Simulation summary

compound	symmetry	system	theory	remark	mean electron effective mass [electron masses]	expt.
zinc-blende SiSn	-	+0.75% biaxial strain in the (111) plane	DFT-PBEsol	doubtful: the gap is so narrow that the bands may be inverted	0.13	-
SnGe4S3Te2	#160	-	DFT-PBEsol	doubtful: the gap is so narrow that the bands may be inverted	0.13	-
strontium orthogermanate (Sr2GeO4)	#70	+1.6% uniaxial strain along [100]	DFT (r2SCAN)	-	0.40	-
CaK2Se2	P-3m1	+1.6% biaxial strain in the (10-10) plane	PBEsol+D3(BJ)	-	0.24	-
Mg2LaTaO6	#148	+3% uniaxial strain along [11-20]	DFT-PBEsol	doubtful: two programs disagree under PBEsol	0.86	-
C5H8N4O4	#9	at 2 GPa	MGGAC	-	3.62	-
NaSrRhF6	#149	+1.6% biaxial strain in the (0001) plane	TASK	doubtful	6.61	-
Mg3Pb4S3Se4	#160	+1.12% shear strain between [11-20] and [0001]	DFT-PBEsol	doubtful: the gap is so narrow that the bands may be inverted	0.28	-
KMg4PAs2	#123	-	DFT (r2SCAN)	-	0.40	-
COSe	#160	at 4 GPa	r2SCAN+D3(BJ)	-	1.21	-
GaS	R-3m	at 1 GPa	HSE06+D3	-	0.48	-
C6H6BIO2	#2	at 1.5 GPa	DFT (r2SCAN)	-	1.87	-
C26H10F2N4S2	#2	at 2 GPa	HLE17	doubtful	1.26	-
Mg3Y2O6	#160	-	DFT (r2SCAN)	doubtful	0.69	-
orthorhombic mercuric oxide	-	-	DFT (LDA)	doubtful: it relaxed to a cell whose proportions differ from the given one's by over 8%	0.70	-
rock-salt BaO	Fm-3m	+4.5% shear strain between [001] and [110]	DFT (r2SCAN)	doubtful	0.50	unstrained BaO (phase not stated): electron mass 0.86 m_e (500 to 700 K, polaron, Hall mobility)
Mg3Sn2ZnO6	#99	at 6 GPa	rev-vdW-DF2	-	0.29	-
brookite (titanium dioxide)	-	-0.75% biaxial strain in the (001) plane	DFT (r2SCAN)	-	1.29	unstrained TiO2 (anatase, I41/amd): electron mass 1 m_e (single crystal)
Mg4Ge3Se5Te2	#160	-3% biaxial strain in the (0001) plane, other dimensions held	mBEEF	-	0.26	-
SrCa2WN4	Pmn21	-	DFT-PBEsol	-	0.77	-
thiourea (CH4N2S)	#18	at 0.5 GPa	DFT (LDA)	-	1.16	-
C22H10Cl4N2	P-1	-	optB88-vdW	-	2.70	-
zinc metastannate (ZnSnO3)	#155	-	DFT (r2SCAN)	-	0.22	-
Bi2Ge2O7	#227	+2.4% uniaxial strain along [001], other dimensions held	DFT (r2SCAN)	-	0.55	-
Cd2AlBiO6	#146	-	DFT-PBEsol	-	0.14	-
MgZnW2O8	#3	-	DFT-PBEsol	-	1.73	-
InGa3AlSb5	#8	-	DFT (r2SCAN)	doubtful: the gap is so narrow that the bands may be inverted	0.03	-
MgBeSi2As4	#82	-2% biaxial strain in the (001) plane	DFT (r2SCAN)	-	0.33	-
CdSbTe2Cl	#12	-	r2SCAN+D3(BJ)-ATM	-	0.21	-
Cu2MgCl4	#39	at 0.5 GPa	DFT-PBEsol	-	0.34	-
LaCuSeSO8	P3m1	-	DFT-PBEsol	-	0.57	-
Sr3ZnO4	#221	-	hybrid DFT (HSE06)	-	0.20	-